Computed values

[transition-state theory on optB88-vdW//r2SCAN+rVV10] a-HfO2 with a surface OH coverage of 6.7 per nm², reaction O-H* + HfCl4 → O-HfCl3* + HCl at a full inhibitor layer of pivalic acid (bound by tBuCOOH + OH* → C5H9O2* + H2O; 3.3 per nm²), cell footprint 1.19 nm², gas pressure set to 10 Pa (remark: not checked against measurements; one patch of a glass that a learned potential made; the inhibitors move aside, over an unknown barrier; with estimated vibrations): k_B T² d ln k_des/dT for the gaseous product at 250 °C = 0.61 eV, log10 of the first-order rate constant for desorption of the gaseous product in s⁻¹ at 250 °C = 8.4